With r2SCAN+rVV10, we obtain for trigonal Sr3Mg2Cu2Sb4 (space group No. 164) a mean Bader basin volume (Sr) of 20.1 Å³, a mean Bader basin volume (Mg) of 7.4 Å³, a mean Bader basin volume (Cu) of 20.4 Å³ and a mean Bader basin volume (Sb) of 46.6 Å³.

Calculations on La2Mn2Si2N (space group C2/m) with DFT (r2SCAN) yield a mean Bader basin volume (La) of 21.5 Å³, a mean Bader basin volume (Mn) of 13.4 Å³, a mean Bader basin volume (Si) of 23.9 Å³ and a mean Bader basin volume (N) of 13.8 Å³.

Calculations on tetragonal ScRhPt6 (space group No. 123) with DFT (r2SCAN) yield a mean Bader basin volume (Sc) of 9.0 Å³, a mean Bader basin volume (Rh) of 13.6 Å³ and a mean Bader basin volume (Pt) of 16.8 Å³.

Calculations on Ca2MgZn3 (space group P63/mmc) with DFT (r2SCAN) yield a mean Bader basin volume (Ca) of 15.5 Å³, a mean Bader basin volume (Mg) of 10.6 Å³ and a mean Bader basin volume (Zn) of 29.2 Å³.

Calculations on monoclinic Ca2(CN2)I2 (space group No. 12) with r2SCAN+rVV10 yield a mean Bader basin volume (Ca) of 13.9 Å³, a mean Bader basin volume (C) of 6.6 Å³, a mean Bader basin volume (N) of 18.0 Å³ and a mean Bader basin volume (I) of 52.9 Å³.

With DFT (r2SCAN), we obtain for rhombohedral LaYSeS (space group No. 160) a mean Bader basin volume (La) of 23.4 Å³, a mean Bader basin volume (Y) of 15.8 Å³, a mean Bader basin volume (Se) of 32.2 Å³ and a mean Bader basin volume (S) of 27.4 Å³.

Calculations on BaCu2As4 (space group Fddd) with DFT (r2SCAN) yield a mean Bader basin volume (Ba) of 27.7 Å³, a mean Bader basin volume (Cu) of 15.5 Å³ and a mean Bader basin volume (As) of 24.3 Å³.

With DFT (r2SCAN), we obtain for tetragonal YFe4Al8 (space group No. 139) a mean Bader basin volume (Y) of 14.9 Å³, a mean Bader basin volume (Fe) of 20.2 Å³ and a mean Bader basin volume (Al) of 11.8 Å³.

With DFT (r2SCAN), we obtain for cubic Hf3NiAl2N (space group No. 227) a mean Bader basin volume (Hf) of 14.7 Å³, a mean Bader basin volume (Ni) of 22.9 Å³, a mean Bader basin volume (Al) of 13.1 Å³ and a mean Bader basin volume (N) of 11.5 Å³.

Calculations on orthorhombic YV2Fe5Co5 (space group No. 44) with DFT (r2SCAN) yield a mean Bader basin volume (Y) of 14.2 Å³, a mean Bader basin volume (V) of 11.1 Å³, a mean Bader basin volume (Fe) of 12.8 Å³ and a mean Bader basin volume (Co) of 13.6 Å³.

With DFT (r2SCAN), we obtain for Ce2OsPt3Si4 (space group P-4m2) a mean Bader basin volume (Ce) of 18.9 Å³, a mean Bader basin volume (Os) of 21.4 Å³, a mean Bader basin volume (Pt) of 23.2 Å³ and a mean Bader basin volume (Si) of 11.6 Å³.

With DFT (r2SCAN), we obtain for rhombohedral Sc4MgRhCu2 (space group No. 166) a mean Bader basin volume (Sc) of 12.4 Å³, a mean Bader basin volume (Mg) of 9.8 Å³, a mean Bader basin volume (Rh) of 28.8 Å³ and a mean Bader basin volume (Cu) of 28.9 Å³.

Calculations on monoclinic K2Pd(SCN)4 (space group No. 14) with DFT (r2SCAN) yield a mean Bader basin volume (K) of 21.1 Å³, a mean Bader basin volume (Pd) of 20.7 Å³, a mean Bader basin volume (C) of 11.3 Å³, a mean Bader basin volume (N) of 22.7 Å³ and a mean Bader basin volume (S) of 26.2 Å³.

With r2SCAN+rVV10, we obtain for monoclinic TlHfS2Cl (space group No. 11) a mean Bader basin volume (Tl) of 29.1 Å³, a mean Bader basin volume (Hf) of 12.1 Å³, a mean Bader basin volume (S) of 27.3 Å³ and a mean Bader basin volume (Cl) of 30.5 Å³.

With DFT (r2SCAN), we obtain for monoclinic Ca10VO4(PO4)5F2 (space group No. 6) a mean Bader basin volume (Ca) of 11.8 Å³, a mean Bader basin volume (V) of 7.3 Å³, a mean Bader basin volume (P) of 2.7 Å³, a mean Bader basin volume (O) of 14.8 Å³ and a mean Bader basin volume (F) of 17.3 Å³.

With DFT (r2SCAN), we obtain for tetragonal TiVAl6 (space group No. 123) a mean Bader basin volume (Ti) of 12.0 Å³, a mean Bader basin volume (V) of 14.7 Å³ and a mean Bader basin volume (Al) of 15.6 Å³.